{"compound": "monoclinic HfSi8Ti7", "space_group": "Cm, No. 8", "system": "-0.8% axial strain in the [010] direction", "method": "DFT-r2SCAN", "density of states within about 0.4 eV of the Fermi level [states/eV per atom]": 0.363, "energy relative to the unstrained cell [meV/atom]": 0.783, "uniaxial stress, positive in tension [GPa]": -1.807}
{"compound": "hexagonal AlCNbTi", "space_group": "P-6m2, No. 187", "system": "P-6m2 atomic arrangement with 0% mixed pairs", "method": "DFT-PBEsol", "density of states within about 0.4 eV of the Fermi level [states/eV per atom]": 0.367, "energy relative to the P-3m1 order [meV/atom]": 2.606}
{"compound": "orthorhombic Co3NiSi8", "space_group": "Cmmm, No. 65", "system": "under biaxial strain of +1% in the (001) plane", "method": "DFT (LDA)", "density of states within about 0.4 eV of the Fermi level [states/eV per atom]": 0.267, "energy relative to the unstrained cell [meV/atom]": 2.418, "mean in-plane stress, positive in tension [GPa]": 3.281}
{"compound": "trigonal HfN3Zr2", "space_group": "P-3m1, No. 164", "system": "-2.4% axial strain in the [11-20] direction", "method": "WC", "density of states within about 0.4 eV of the Fermi level [states/eV per atom]": 0.316}
{"compound": "monoclinic As6InSc3Y2", "space_group": "Cm, No. 8", "method": "DFT-PBE", "density of states within about 0.4 eV of the Fermi level [states/eV per atom]": 0.234}
{"compound": "NbNi9Zn2", "space_group": "P4/mmm", "method": "DFT-PBEsol", "remark": "doubtful", "density of states within about 0.4 eV of the Fermi level [states/eV per atom]": 0.831, "spin polarisation near the Fermi level [%]": -33.53}
{"compound": "monoclinic MoSe8SnZr2", "space_group": "P2/m, No. 10", "method": "DFT (LDA)", "density of states within about 0.4 eV of the Fermi level [states/eV per atom]": 0.412}
{"compound": "cubic elemental iron", "space_group": "Im-3m, No. 229", "system": "FM", "experiment": "Fe (bcc, Im-3m): ordered moment = 2.2 μB (for Fe, 0 K, neutron diffraction)", "method": "DFT (LDA)", "density of states within about 0.4 eV of the Fermi level [states/eV per atom]": 1.106, "spin polarisation near the Fermi level [%]": 25.51, "largest spin moment on one atom [μB]": 1.919}
{"compound": "Ti3V2Si3", "space_group": "P63/mcm", "system": "+3% biaxial strain in the (10-10) plane, other dimensions held", "method": "PW91", "density of states within about 0.4 eV of the Fermi level [states/eV per atom]": 0.729}
{"compound": "trigonal C6Si5V", "space_group": "P3m1, No. 156", "system": "FM", "method": "DFT (LDA)", "density of states within about 0.4 eV of the Fermi level [states/eV per atom]": 0.185, "largest spin moment on one atom [μB]": 0.001}
{"compound": "orthorhombic O4VW", "space_group": "Pmn21, No. 31", "method": "BLYP", "density of states within about 0.4 eV of the Fermi level [states/eV per atom]": 0.450, "spin polarisation near the Fermi level [%]": 36.38, "largest spin moment on one atom [μB]": 1.210}
{"compound": "hexagonal N2TaV", "space_group": "P-6, No. 174", "system": "+0.75% axial strain in the [1-100] direction", "method": "DFT-PBE", "density of states within about 0.4 eV of the Fermi level [states/eV per atom]": 0.247, "energy relative to the unstrained cell [meV/atom]": 0.713, "uniaxial stress, positive in tension [GPa]": 2.898}